DFT results

With r2SCAN, we obtain for Li3TiIn4 [P4/mmm, #123] a crystal density of 5.76 g/cm^3, a signed distance to the hull of all other phases (positive above) of 38 meV atom⁻¹ and a DOS at the Fermi level of 0.41 per eV per atom. With vdW-DF-cx, we obtain for La4P2Br3 [P-3m1, #164] a ΔE_f of -1.8 eV per atom. With r2SCAN, we obtain for Ti2NbO6 [P42/mnm] a v_F (rms) of 2.96 10⁵ m/s, an a-axis plasma energy ħω_p of 2.52 eV, a plasma energy along the b direction of 2.52 eV and an ω_p,c of 2.81 eV. Calculations on ilmenite-type manganese metastannate (temperature: 300, mass of: Sn, mass: 47.9) with Boltzmann equation in r2SCAN+U, with Sn's mass set to 47.9 yield a mean phonon Γ/ω at room temperature (r2SCAN+U BTE, atomic mass of one species altered) of 1.80 %, a relative coherence contribution to the lattice thermal conductivity at room temperature (BTE, r2SCAN+U, mass of one element modified) of 4.00 %, a proportion of heat-carrying phonon scattering caused by 4-phonon interactions at room temperature (Peierls-Boltzmann equation, r2SCAN with a Hubbard U correction, one element assigned a different mass) of 7.0 % and a mean free path Λ_50 at which the normalised cumulative κ_lat reaches 0.5 (r²SCAN+U BTE, one element's mass modified, T = 300 K) of 51.4 nm.